Calculations on ScZr2In in P4/mmm, #123 (face: (1 1 1)) with DFT (r2SCAN) yield a (111) surface energy (lowest-energy termination) of 1.29 J m-2 and an electron work function ϕ of the (111) facet in its energetically favoured termination of 3.91 eV.